Computed values

Compound & Space group & Case & Theory & Remark & Calculated VBM–CBM gap [eV] \\
\hline
In5AlAs4Sb2 & Pmm2 & - & PBEsol+D3(BJ) & - & 0.00 \\
Pb$_{3}$Sn$_{3}$S$_{2}$Te$_{4}$ & Pm & uniaxial [100] strain of -0.5% & LDA & doubtful: the gap is so narrow that the bands may be crossed or inverted & 0.06 \\
CdMoF6 & R-3 & - & HSE06 & doubtful: it relaxed to a cell whose proportions differ from the given one's by over 8% & 2.32 \\
NpIr$_{2}$Si$_{2}$ (neptunium iridium silicide) & P4/nmm & uniaxial [001] strain of +0.75% & vdW-DF-cx & not the ground state & 0.00 \\
intermetallic LaPd$_{4}$Ag & F-43m & - & HSE06 & - & 0.00 \\
NaAlTe$_{2}$ (sodium aluminum telluride) & I-42d & at the lattice parameters of AgAlTe$_{2}$ & HSE06 & - & 3.50 \\
InZnAsSe & R3m & - & HSE06 & - & 1.04 \\
intermetallic Mo$_{10}$CuNiAl$_{4}$ & I-42m & - & PBEsol & - & 0.00 \\